Simulation summary

Within HSE06 (relaxed in HSE06), N on O's site in amorphous Ga-Zn oxide (Ga:Zn = 2:1) (at an O site originally bonded to Ga at 1.84 Å, Ga at 1.86 Å, Ga at 1.89 Å) (remark: a learned potential made the glass; not checked against measurements, and a related check on crystals missed; one site in one model) is found to have an effective correlation energy U of 0.36 eV.
An O atom (bonded to 2 In and 1 Ga at 1.89 to 2.10 Å) in amorphous InGaO_x (In/Ga = 1/2) (quenched structure 2, no defects) was studied in LAK on r²SCAN geometries (remark: such values missed their lab check; a learned potential made the glass), where its quadrupole coupling C_Q of ¹⁷O equals 4.59 MHz.
Within ωB97X-D3(BJ), gaseous HfCl4(py)⁺ (doublet, cation of: tetrachloro(pyridine)hafnium) is found to have a highest Hirshfeld spin population on one Cl atom of 0.52 and a Hirshfeld spin population on the pyridine ligand of 0.00.
Within transition-state theory on r²SCAN+rVV10, the reaction Mo(NtBu)2(NMe2)2 → Mo(NtBu)(NMe2)2* + NtBu* (Mo(NtBu)2(NMe2)2 = bis(tert-butylimido)bis(dimethylamido)molybdenum) at a full inhibitor layer of butanal (bound by butanal → C4H7O* + ½ H2; 4.0 per nm²), less one molecule per cell, on bare (110) face of tungsten (1.48 nm² surface unit cell, gas-phase pressure of 10 Pa) (remark: not checked against measurements; a product has no bond to the surface, and might desorb; an unconfirmed saddle; its electronic state is in doubt; the product can fall back, so it assumes a further step that takes 1 s; with estimated vibrations) is found to have a log10 of the net rate per site in s⁻¹, ignoring competing reactions (150 °C) of -19.7, a log10 of the net rate per site in s⁻¹, ignoring competing reactions (250 °C) of -19.5 and a log10 of the net rate per site in s⁻¹, ignoring competing reactions (350 °C) of -19.5.
An O atom (bonded to 1 In and 3 Zn; 3.32 Å from the defect) at interstitial H (charge +1; as a hydroxyl; nearest metals Zn at 2.2 Å, Zn at 2.3 Å, In at 2.4 Å, Zn at 2.8 Å and In at 2.9 Å) in amorphous InZnO_x (In/Zn = 1/1) was studied in HSE06 on r²SCAN geometries (remark: such values missed their lab check; a learned potential made the glass), where its quadrupole coupling C_Q of ¹⁷O equals -1.79 MHz.
SiF3 on (010)-oriented NiSi with a mixed Ni/Si terminating layer (crystal axes chosen so that b < a < c) was studied in rev-vdW-DF2, where its shortest bond from adsorbate Si to surface Si equals 2.34 Å and its longest F-Si bond length within the adsorbate equals 1.61 Å.
An O atom (of a hydroxyl; neighbours Zn at 2.04 Å (which has 4 O), Zn at 2.11 Å (4 O), In at 2.30 Å (5 O); H at 0.991 Å; 0.99 Å from the defect) at an O vacancy holding two H (charge +2; as one H on metal and a hydroxyl; the missing O was bonded to 2 In and 1 Zn; nearest metals In at 2.0 Å, In at 2.1 Å, Zn at 2.3 Å, In at 3.2 Å and Zn at 3.3 Å) in amorphous In-Ga-Zn-O (In:Ga:Zn = 5:1:3) was studied in HSE06 on r²SCAN geometries (remark: such values missed their lab check; a learned potential made the glass), where its quadrupole coupling C_Q of ¹⁷O equals -4.35 MHz and its field-gradient asymmetry η equals 0.44.
the MoSi2(10-11) surface reaction MoOBr3* → MoOBr2* + Br* (hexagonal crystal structure, Si-terminated slab) was studied in harmonic transition-state theory on rev-vdW-DF2 (remark: this method missed its lab check on barriers; the surface itself rearranges; no saddle, as the path falls straight to the products), where its log10 of the forward rate constant in s⁻¹ (200 °C) equals 13.0, its log10 of the forward rate constant in s⁻¹ (300 °C) equals 13.0, its log10 of the forward rate constant in s⁻¹ (400 °C) equals 12.9 and its log10 of the backward rate constant in s⁻¹ (300 °C, per site at unit coverages) equals 5.6.
Within scalar-relativistic r²SCAN, the P–Ca pair (neutral atoms, isolated) (in the lowest electronic state located) is found to have a highest occupied orbital energy (1 Å apart) of -1.98 eV, a highest occupied orbital energy (1.1 Å apart) of -2.83 eV, a highest occupied orbital energy (1.2 Å apart) of -2.91 eV, a highest occupied orbital energy (1.3 Å apart) of -2.99 eV, a highest occupied orbital energy (1.4 Å apart) of -3.11 eV and a highest occupied orbital energy (1.5 Å apart) of -3.06 eV.
the gas-phase protolysis TiCpCl3 + HCOOH → Ti(HCOO)CpCl2 + HCl was studied in ωB97M-V//ωB97X-D3(BJ) (remark: this method missed its lab check on activation energies), where its activation enthalpy at 298 K (from separated reactants, singlet path) equals 24.9 kJ/mol.
H2PO4⁻-assisted hydrolysis of the Si–N bond in Si(OH)3-NH2 (a silicon nitride cluster model) in aqueous solution (with 3 extra explicit water molecules and 1 M etchant, via an associative route) was studied in LC-ωPBE-D3(BJ)/SMD//B3LYP-D4 (remark: this method missed its lab check; ωB97M-V's Si-N barriers are far below those from measured etch rates), where its Gibbs energy barrier at 25 °C (largest rise from the reactants or any minimum reached first) equals 20.0 kJ/mol and its log10 of the Eyring rate per bond in s⁻¹ (25 °C, 1 mol/L of etchant) equals 9.3.
gaseous W(PH3)⁺ (sextet, cation of: (phosphine)tungsten) was studied in ωB97X-D3(BJ), where its W-P distance equals 2.435 Å.
the C–Pd pair (neutral atoms, isolated) (lowest state found, head-on (180° c.m. scattering), c.m. energies) was studied in scalar-relativistic LDA (remark: not checked against measurements), where its distance of closest approach (at 1000 eV) equals 0.4079 Å and its distance of closest approach (at 3000 eV) equals 0.2633 Å.
Within ωB97M-V//ωB97X-D3(BJ), the gas-phase reaction MoOCl4 + Si(OOH)(OSiH3)3 → Mo(OOSi(OSiH3)3)(OH)Cl4 (second reactant: a molecular model of a hydroperoxide; surface modeled: silica) (remark: another of the model's groups binds in the highest saddle, which may lie too low) is found to have a Eckart tunneling factor at the highest transition state (100 °C) of 5, a Eckart tunneling factor at the highest transition state (200 °C) of 2.5, a Eckart tunneling factor at the highest transition state (300 °C) of 1.8 and a Eckart tunneling factor at the highest transition state (400 °C) of 1.5.
gaseous GeF2Cl2⁻ (doublet, anion of: dichlorodifluorogermane) was studied in ωB97X-D3(BJ), where its Ge-F distance (center to ligand) equals 1.765 Å, its Ge-Cl distance (center to ligand) equals 2.348 Å, its Cl-Ge-Cl angle equals 156 degrees, its Cl-Ge-F angle equals 98 degrees and its F-Ge-F angle equals 100 degrees.
Within harmonic transition-state theory on optB88-vdW//rev-vdW-DF2, the reaction between adsorbed Al(N(CH3)2)3 and adsorbed CuI that yields adsorbed Al(N(CH3)2)3I and an adsorbed Cu atom on the Al-terminated (001) surface of θ-CuAl2 (remark: the same calculation in rev-vdW-DF2 missed its lab check on barriers; the surface itself rearranges; the saddle is only one stage's, and another may be higher; DFT didn't follow the whole path) is found to have a log10 of the backward rate constant in s⁻¹ (300 °C, per site at unit coverages) of 3.6.
Within transition-state theory on rev-vdW-DF2//r²SCAN+rVV10 (no better than guessing on published processes), the initial uptake of tricarbonyl(trimethylenemethane)ruthenium after the inhibitor acetic acid (100 Pa; a full layer wherever it stays) on TiN(111), with a full layer of O in the places of the next N, and H on one O in three versus amorphous SiO2 with 4.1 OH per nm² (precursor at 10 Pa) (remark: this method missed its lab check on sticking probabilities; first steps on ideal surfaces, not a film's selectivity; one patch of a glass that a learned potential made; the limits are for a further step that takes 1 s or no time; the reference surface relaxed to a lower form; the slab has a lower form; this approach missed its lab check on selectivity; uptake on SiO2 may be too high; uptake on oxidised TiN is rough) is found to have a lower limit of log10 of the uptake rate on oxidised TiN over that on SiO2 (150 °C) of 4.3 and a upper limit of log10 of the uptake rate on oxidised TiN over that on SiO2 (150 °C) of 5.7.
platinum silicide (101) in Pnma, no. 62 (outer planes as cut: Si/Si/Si/Si at depths of 0.0/0.7/1.5/2.2 Å, axes: 5.7 × 3.6 × 6.0 Å) was studied in RPBE//rev-vdW-DF2 (remark: not checked against measurements), where its work function equals 4.78 eV. In experiments on PtSi (Pnma), the work function is 5.4 eV (300 K).
The etch step (*Ge)2(*SiCl)SiCl + HCl(g) → (*Ge)(*SiCl)SiCl2 + *GeH (HCl breaking the Si-Ge back bond; Ge in place of two of the site's Si neighbours) on Cl/Si(100)-(2×1) with Cl-Si-Si-Cl dimers (lateral cell size: 1.18 nm²) was studied in r²SCAN+rVV10, where its length of the new Si-Cl bond in the product equals 2.06 Å and its length of the new Ge-H bond in the product equals 1.54 Å.
gaseous SiOF(OH) (name: fluoro(hydroxo)oxosilicon) was studied in binary-encounter-Bethe (BEB) theory on Hartree-Fock orbitals with an ωB97M-V threshold (remark: not checked against measurements), where its total electron-impact ionization cross section at 12 eV equals 0.0593 Å², its total electron-impact ionization cross section at 15 eV equals 0.479 Å², its total electron-impact ionization cross section at 20 eV equals 1.43 Å², its total electron-impact ionization cross section at 30 eV equals 3.42 Å², its total electron-impact ionization cross section at 50 eV equals 5.45 Å² and its total electron-impact ionization cross section at 70 eV equals 6.22 Å².
Within r2SCAN meta-GGA, an O atom (bonded to 1 In, 1 Ga and 1 Zn; 2.49 Å from the defect) at an O vacancy (charge 0; the missing O was bonded to 1 In, 1 Ga and 1 Zn; nearest metals Zn at 1.7 Å, In at 1.7 Å, Ga at 2.8 Å, In at 3.1 Å and Ga at 3.3 Å) in a-InGaZnO4 at a low density of 5.24 g/cm³ (remark: not checked against measurements; a learned potential made the glass; with the core hole its sign may differ) is found to have an initial-state O 1s binding-energy shift (relative to its element's mean in the defect-free film) of -0.30 eV and an initial-state O 1s binding-energy shift (relative to the same atom without the defect) of 0.16 eV.
AlI on Mo(111) was studied in detailed balance with unit sticking on r²SCAN+rVV10//rev-vdW-DF2 (remark: the same calculation in rev-vdW-DF2 missed its lab check on binding energies), where its log10 of the desorption rate constant in s⁻¹ (200 °C) equals -30.4, its log10 of the desorption rate constant in s⁻¹ (300 °C) equals -22.3 and its log10 of the desorption rate constant in s⁻¹ (400 °C) equals -16.6.
Within PBE0-D3(BJ), the gas-phase reaction Hf(MeCp)(NMe2)3 → Hf(MeCp)H(NMe2)2 + MeN=CH2 (remark: not checked against measurements) is found to have an activation enthalpy at 298 K (one step) of 200.1 kJ/mol and an activation entropy at 298 K and 1 bar (one step) of -25 J/(mol K).
Within transition-state theory with Eckart tunneling on CCSD(T)//ωB97X-D3(BJ), the gas-phase formation of CH3Si(CH3)2SiH3 and SiH3Cl from SiCl(CH3)3 and Si2H6 by silylation (remark: not checked against measurements) is found to have a log10 of the rate constant in cm³ molecule⁻¹ s⁻¹ (100 °C, high-pressure limit) of -54.4, a log10 of the rate constant in cm³ molecule⁻¹ s⁻¹ (200 °C, high-pressure limit) of -46.0, a log10 of the rate constant in cm³ molecule⁻¹ s⁻¹ (300 °C, high-pressure limit) of -40.5 and a log10 of the rate constant in cm³ molecule⁻¹ s⁻¹ (400 °C, high-pressure limit) of -36.7.
Within r²SCAN on r²SCAN+rVV10 geometries, Sc replacing Ti at the 180° (100) DW in tetragonal-phase PbTiO3 (film lattice parameters a and b pinned to SrTiO3, defect charge -1, on site (0.5, 0.5, 0.5) of the non-polar prototype cell, one defect in every 65 Å² of wall plane) (remark: not checked against measurements; uncorrected for its images' field, which can attract the wall) is found to have a binding energy to the wall (positive if they attract) of 0.109 eV and a size of its energy difference between the two domains of 0.000 eV.
Slip by 1/2[1-10] on the (111) plane in cobalt disilicide in Fm-3m, no. 225 (cut at d = 1.54 Å, normal strain ε⊥ = −3% (tension positive), with the work term of the constant normal stress included) was studied in r2SCAN meta-GGA (remark: not checked against measurements), where its unstable stacking fault energy (also relaxed sideways) equals 1422 mJ/m² and its fraction of the slip at the energy's maximum (also relaxed sideways) equals 0.5.
a complex of one oxygen vacancy and one added nitrogen atom near the boundary between an amorphous Al2O3 film and bixbyite-phase In2O3(001) (site in bixbyite In2O3, depth 4.7 Å, origin at interface 1) was studied in HSE06 hybrid DFT (remark: one site in one model; this method missed its lab check), where its isotropic N-14 hyperfine coupling of the atom with the most spin (charge state +2) equals 28.1 MHz.
Within r²SCAN+rVV10, Al0.75Sc0.25N (wurtzite), Mg content 8.33% and Zr content 8.33% of cation sites (0 GPa, Al28Sc12Zr4Mg4N48 quasirandom supercell, single configuration) is found to have a mean Bader charge of Al of 2.49 e, a mean Bader charge of Zr of 2.29 e, a mean Bader charge of Sc of 1.89 e, a mean Bader charge of Mg of 1.70 e and a mean Bader charge of N of -2.26 e.
Within LAK on r²SCAN geometries, an O atom (bonded to 2 In and 1 Ga; 3.82 Å from the defect) at an O vacancy holding one H (charge -1; as H on metal; the missing O was bonded to 1 In and 2 Ga; nearest metals Ga at 1.9 Å, In at 2.5 Å, Ga at 2.7 Å, In at 3.0 Å and In at 3.6 Å) in amorphous In-Ga-Zn-O (In:Ga:Zn = 1:2:1) (remark: such values missed their lab check; a learned potential made the glass; metals trap two of the electrons, and in HSE06 such forms are almost never as stable as charge +1; includes a lasting rearrangement of the glass) is found to have a quadrupole coupling C_Q of ¹⁷O of 4.90 MHz.
Within a collision-limit estimate on ωB97M-V//PBE0-D3(BJ), the gas-phase reaction SiMe3(OiPr) → SiMe3 + OiPr (remark: not checked against measurements) is found to have a log10 of an upper bound on the high-pressure rate constant in s⁻¹ (200 °C) of -35.8, a log10 of an upper bound on the high-pressure rate constant in s⁻¹ (300 °C) of -26.1 and a log10 of an upper bound on the high-pressure rate constant in s⁻¹ (400 °C) of -19.3.
Within r2SCAN meta-GGA, ruthenium substituting for aluminum at the Σ7 (321)[-111] symmetric tilt grain boundary in CsCl-type RuAl (distance to GB plane 1.3 Å, Al substituted, Γ = 1/1.00 nm⁻² (antisite atoms)) (remark: not checked against measurements) is found to have a segregation energy from a substitutional site in bulk RuAl (negative if bound) of -0.08 eV.
Within DFT (PBEsol), L12 Pt3Zn in Pm-3m, no. 221 (r2SCAN lattice parameters and atomic positions) is found to have a mean Fermi velocity of 5.67 ×10⁵ m/s.